DFT results

When Li migration by the interstitial mechanism in Ti (space group P63/mmc) is calculated with r2SCAN meta-GGA, the magnetic moment of Li in the lowest-energy state is 0 μB, the relaxation volume in the lowest-energy state is 12.9 Å3 and the shortest Li–Ti interatomic distance in the most stable configuration is 2.16 Å.